Calculated properties

Within the study of a defect (r2SCAN, against HSE06's band edges), a P interstitial (P_i) in cubic Ta6Ca4O19 in I23 is found to have an E_form (mid-gap Fermi level, growth conditions favoring the defect) of -3.45 eV and a midgap interstitial formation energy E_form relative to the elemental phase of -3.78 eV.